Computed values

r2SCAN+rVV10 run on amorphous SiO2 with 4.1 OH per nm², O atom (bonded to C and Hf; one of 3 alike) of intact adsorbed Hf(OMe)4, coverage 0.69 per nm² (remark: one small patch, and a learned potential made the glass; the surface is metastable, as it has a lower form) finished: O–C bond length = 1.40 angstrom, O–Hf bond length = 1.89 angstrom, height along the surface normal, measured from the adsorbate-free slab's topmost heavy atom = -1.9 angstrom